monoclinic ZnZrTa2O8 (P2) by HSE06 -> calculated bandgap energy 5.29 eV
tetragonal Be2SiAs2I2 (P-4m2) by HSE06+D3 -> heat of formation -0.40 eV atom⁻¹
monoclinic BaCuC (C2/m) by r2SCAN -> heat of formation 0.01 eV atom⁻¹
Ba3Mo4Rh2P6 (I4/mmm), (001) surface, another cut by PBE -> surface energy γ 0.78 J/m^2
BaSrF4 (P4/nmm) by r²SCAN+rVV10 -> density 4.71 g/cm3, formation energy ΔEcp relative to the most competing phases 15 meV atom⁻¹, energy of cohesion 5.52 eV atom⁻¹
CH3/Si5/H stack (strain −2%, electron sheet density 9E12 cm-2) by LDA (rigid bands) -> Stark shift of the band gap -31 meV, capacitive effective thickness 1.78 nm
SrIr2Ge2 (I4/mmm), (001) surface by r2SCAN -> E_vac − EF 1.65 eV
orthorhombic cadmium orthogermanate (Ama2) by r²SCAN+rVV10 -> heat of formation -1.58 eV atom⁻¹